We ran r2SCAN meta-GGA on trigonal magnesium cadmium oxide (Mg2CdO3) in P-3m1 and found that its lowest ω_opt(Γ) (< 0 if imaginary) is 133.4 cm-1, its orientation-averaged phonon thermal conductivity at 300 K is 10.74 W/m·K, its basal-plane (⊥ c) lattice thermal conductivity at T = 300 K is 11.95 W/m·K and its mean κ_lat of the monoisotopic crystal at T = 300 K is 11.10 W/m·K.
When tetragonal ZnBAlS4 in I-4 is calculated with HSE06+BSE, the refractive index at λ = 589 nm from the Bethe–Salpeter equation is 2.482.
We ran LDA (VWN) on tetragonal copper oxide (CuO) in P42/mmc (+1.5% biaxial strain in the (100) plane) and found that its density of states within about 0.2 eV of the Fermi energy is 0.570 states/eV per atom and its mean magnitude of the group velocity on the Fermi surface is 2.888 10⁵ m/s.
When monoclinic sodium magnesium zirconium sulfide (Na2MgZrS4) in P2/m is calculated with DFT (PBEsol), the effective mass of electrons is 0.52 m₀.